Formula & Space group & Case & measured & Method & Remark & Result \\
\hline
Na2CdSnS4 & I-42m & (0 0 1) slab, 6.6 Å film & - & PBE+D3(BJ) & - & valence band maximum below the vacuum level 6.45 eV \\
PtCoO2 & R-3m & - & - & r²SCAN+rVV10 & doubtful & electronic density of states near the Fermi level (within about 0.2 eV) 0.135 states/eV per atom \\
BiSbSTe2 & - & point defect P_Te (next to 2 Bi and 1 Sb) in a sheet, 12.5% P & - & HSE & doubtful & E_vac − E_F 5.34 eV \\
wurtzite MgTe & P63mc & (11-20) surface, 6.9 Å film & - & r²SCAN & - & conduction band minimum below the vacuum level 2.76 eV \\
Ag6LiInS4 & I222 & - & - & GGA-PBE & - & formation energy -0.25 eV per atom \\
germanium (Ge) & - & (1 1 1) slab, 13.3 Å film, hydrogen-capped & - & LDA & - & conduction band minimum below the vacuum level 3.40 eV \\
niobium carbide (NbC) & P63/mmc & - & NbC (fcc, Fm-3m): formation enthalpy -139.8 kJ/mol (298 K) & GGA-PBEsol & - & formation energy -0.56 eV per atom \\
TiNbAl6 & C2/m & point defect Zn_Al (next to 8 Al, 1 Nb and 3 Ti), 1 in 18 & - & TPSS & - & electronic density of states near the Fermi level (within about 0.4 eV) 0.355 states/eV per atom \\